Computed values

Q: What does r²SCAN give for VMoB2 (Pmc21, no. 26)?
A: The EFG tensor eigenvalue Vzz for V is 0.63 ×10²¹ V/m², the quadrupole asymmetry parameter for vanadium is 0.29, the absolute value of eQV_zz/h at the vanadium nucleus is 0.793 MHz, the frequency of the uppermost V NQR line is 0.169 MHz, the EFG tensor eigenvalue Vzz for Mo is 2.27 ×10²¹ V/m² and the quadrupole asymmetry parameter for molybdenum is 0.43.

Q: What does r²SCAN give for BaCuScSeS2 (Cmcm, no. 63)?
A: The EFG tensor eigenvalue Vzz for Se is -4.54 ×10²¹ V/m², the quadrupole asymmetry parameter for selenium is 0.38, the EFG tensor eigenvalue Vzz for S is 3.03 ×10²¹ V/m², the quadrupole asymmetry parameter for sulfur is 0.57, the absolute value of eQV_zz/h at the sulfur nucleus is 5.08 MHz and the frequency of the uppermost S NQR line is 2.67 MHz.